With r2SCAN+rVV10 shifted to the HSE06 gap, we obtain for K$_4$InCl$_5$ in C2/m a direct absorption onset at α = 1 μm⁻¹ of 4.54 eV, a calculated absorption onset relative to the band gap of 0.07 eV, a direct absorption onset at α = 10 μm⁻¹ of 4.54 eV, a coefficient of direct absorption for 589 nm light of 0.00 per μm and an ideal solar cell efficiency for a 0.5 μm thick absorber with direct absorption only of 0.0 %.
With DFT (r2SCAN), we obtain for Ca2Cu3ZnGa4 in P-4m2 a cell volume per atom of 17.7 A^3/atom.
With DFT (r2SCAN), we obtain for Ir$_6$Ga$_3$Sn$_2$B$_2$ in P-62m a modulus of rigidity of 93.6 GPa, a Young's modulus of 244 GPa, a transverse contraction ratio of 0.30, a theoretical density of 13.7 g/cc, a bulk modulus (K) of 206 GPa and an A^U of 0.41.
With hybrid DFT (HSE06), we obtain for Rb2NaCeCl6 in Fm-3m a calculated E$_g$^dir of 4.72 eV.
With hybrid DFT (HSE06), we obtain for Yb$_2$RuH$_6$ in Fm-3m a calculated VBM–CBM gap of 1.62 eV.
With hybrid DFT (HSE06), we obtain for maricite-type AgMnVO$_4$ a calculated VBM–CBM gap of 3.16 eV.
Calculations on ScTiFe$_4$ in F-43m with DFT (r2SCAN) yield an elastic stiffness C11 of 223 GPa, an elastic stiffness C12 of 87.3 GPa and an elastic stiffness C44 of 93.1 GPa.
With DFT (r2SCAN), we obtain for La3NiGa3Sn2 in P-62m a real dielectric function ε$_1$(633 nm) of 0.54 and an imaginary permittivity ε″ at 633 nm of 27.
With DFT (r2SCAN), we obtain for Cu2Ga in Pnma an interband contribution to ε$_2$ at 3 eV of 9.7 and an interband contribution to ε$_2$ at 5 eV of 8.1.
With DFT (r2SCAN), we obtain for ZrNi$_4$Cd in F-43m an occupation n_4d per Zr atom of 3.4, a mean energy of the filled zirconium 4d states measured from the Fermi level of -2.83 eV, an occupation n_3d per Ni atom of 8.9, a mean energy of the filled nickel 3d states measured from the Fermi level of -2.06 eV, an occupation n_4d per Cd atom of 9.9 and a mean energy of the filled cadmium 4d states measured from the Fermi level of -9.38 eV.
Calculations on Y5Pd4Pt in P4/mmm with DFT (r2SCAN) yield a CIELAB lightness L* of 75, a CIE a* of 4, a b* coordinate in CIELAB colour space of 16 and a CIELAB chroma of 17.
With r2SCAN shifted to the HSE06 gap, we obtain for CsBaSbF$_6$ in P3 a direct absorption onset at α = 1 μm⁻¹ of 6.57 eV, a calculated absorption onset relative to the band gap of 0.22 eV, a direct absorption onset at α = 10 μm⁻¹ of 6.57 eV, a coefficient of direct absorption for 589 nm light of 0.00 per μm and an ideal solar cell efficiency for a 0.5 μm thick absorber with direct absorption only of 0.0 %.
Calculations on ordered YAgTe$_{1.5}$Se$_{0.5}$ in Cm with r2SCAN+rVV10 yield an occupation n_4d per Ag atom of 9.9, an occupied Ag 4d band center relative to the valence band maximum of -4.20 eV, an occupation n_4d per Y atom of 1.9, an occupation n_5s per Te atom of 1.7, an occupied Te 5s band center relative to the valence band maximum of -11.20 eV and an occupation n_5p per Te atom of 4.7.
Calculations on Ag$_4$Zn$_3$In in Immm with DFT (r2SCAN) yield a modulus of rigidity of 21.2 GPa, a Young's modulus of 59.0 GPa, a transverse contraction ratio of 0.39, a theoretical density of 9.16 g/cc, a bulk modulus (K) of 90.0 GPa and an A^U of 9.1.
With r2SCAN+rVV10, we obtain for Li2UGeTe4 in P2/m an electron effective mass m* of 4.20 mₑ.
With DFT (r2SCAN), we obtain for ordered LaRh$_2$In$_{0.5}$Ga$_{1.5}$ in P-4m2 an intraband plasma frequency of 3.79 eV, a square root of the mean-square Fermi velocity of 5.07 ×10⁵ m/s, a ρ$_0$ × λ of 17.9 ×10⁻¹⁶ Ω m², an ω$_p$,min of 2.88 eV, a maximum plasma energy ħω_p of 4.17 eV and a product of bulk resistivity and mean free path (ρ$_{0λ}$) along the optimal axis of 14.6 ×10⁻¹⁶ Ω m².
With DFT (r2SCAN), we obtain for ordered Ba$_{0.5}$Sr$_{0.5}$Ga$_2$O$_4$ in P-31m a modulus of rigidity of 41.2 GPa, a Young's modulus of 109 GPa, a transverse contraction ratio of 0.32, a theoretical density of 5.15 g/cc, a bulk modulus (K) of 100 GPa and an A^U of 0.17.
Calculations on Ir$_3$Ga in I4/mmm with DFT (r2SCAN) yield a real dielectric function ε$_1$(633 nm) of 7.8 and an imaginary permittivity ε″ at 633 nm of 40.
Calculations on La$_2$Zn$_3$AlGe$_4$ in P-4m2 with DFT (r2SCAN) yield a width of the hyperbolic region of 0.05 eV and an average interband contribution to Im(ε) in the 800–2500 nm range of 33.
Calculations on Sn$_2$SiSe$_4$ in P2$_1$/m with r2SCAN+rVV10 yield a minimum silicon–selenium bond distance d$_{min}$ of 2.27 Å and a minimum tin–selenium bond distance d$_{min}$ of 2.71 Å.
Calculations on Cr2GeTe6 in P-31m with r2SCAN with spin–orbit coupling yield a magnetic anisotropy energy density of -0.65 MJ/m³ and a magnetocrystalline anisotropy energy of -0.48 meV per magnetic atom.
With DFT (r2SCAN), we obtain for Bi$_4$MgO$_9$ in P2/c a m$_h$* (∥ b) of 1.8 mₑ, a hole effective mass at 11° from the a axis of 2.1 mₑ and a hole effective mass at 11° from the normal to the ab plane of 9.6 mₑ.
With DFT (r2SCAN), we obtain for Li3Pb in Fm-3m a Fermi-level density of states g(E$_F$) in the presence of SOC of 0.28 per eV per atom.
Calculations on ScMoB$_2$ in Amm2 with DFT (r2SCAN) yield an average Bader volume of Sc of 9.4 Å3, an average Bader volume of Mo of 15.9 Å3 and an average Bader volume of B of 10.2 Å3.
With DFT (r2SCAN), we obtain for Ba$_8$Rh$_2$Pd in C2/m a cell volume per atom of 46.8 A^3/atom.
Calculations on NH$_4$PO$_3$ in P2$_1$2$_1$2$_1$ with r2SCAN+rVV10 yield an electron mass parallel to the b-axis of 0.51 mₑ, an electron effective mass along the c axis of 0.52 mₑ and a m$_e$* along a of 0.52 mₑ.
With DFT (r2SCAN), we obtain for Ra$_2$CePtO$_6$ in Fm-3m a mean Bader effective charge Q$_B$ of Ra of 1.62 e, a mean Bader effective charge Q$_B$ of Ce of 2.26 e, a mean Bader effective charge Q$_B$ of Pt of 1.60 e and a mean Bader effective charge Q$_B$ of O of -1.18 e.
With r2SCAN+rVV10, we obtain for C11H11ClFeSi in Cc an average Bader volume of Fe of 10.4 Å3, an average Bader volume of Si of 4.6 Å3, an average Bader volume of C of 11.8 Å3, an average Bader volume of H of 6.7 Å3 and an average Bader volume of Cl of 34.8 Å3.
Calculations on NaLiSnSe$_2$ in C2/m with r2SCAN+rVV10 yield an electron effective mass m* of 0.25 mₑ.
Calculations on LiCeSnBr$_6$ in P-31c with r2SCAN+U yield an energy above the convex hull of 41 meV/atom and a theoretical density of 4.23 g/cc.
Calculations on NaDyNiWO$_6$ in P2$_1$ with r2SCAN+U shifted to the HSE06 gap yield a refractive index at 589 nm nearly normal to the ab plane of 2.14, an index of refraction at 589 nm along a principal axis tilted 6° from a of 2.18 and a refractive index along the b axis at 589 nm of 2.20.
With r2SCAN shifted to the HSE06 gap, we obtain for Na$_3$Y$_3$PtO$_8$ in R-3m a direct absorption onset at α = 1 μm⁻¹ of 4.13 eV, a calculated absorption onset relative to the band gap of 0.57 eV, a direct absorption onset at α = 10 μm⁻¹ of 5.21 eV, a coefficient of direct absorption for 589 nm light of 0.00 per μm and an ideal solar cell efficiency for a 0.5 μm thick absorber with direct absorption only of 0.0 %.